[r2SCAN meta-GGA] InGaZnO₄ quenched into the amorphous state at 3 K ps⁻¹, O atom (bonded to 3 Ga; 2.72 Å from the defect) at interstitial H (charge +1; as a hydroxyl; nearest metals In at 2.3 Å, Zn at 2.4 Å, Zn at 2.4 Å, Ga at 2.7 Å and In at 2.8 Å) (remark: such values missed their lab check; a learned potential made the glass; includes a lasting rearrangement of the glass): C_Q(¹⁷O) = 5.10 MHz, asymmetry η_Q of the quadrupole coupling tensor = 0.54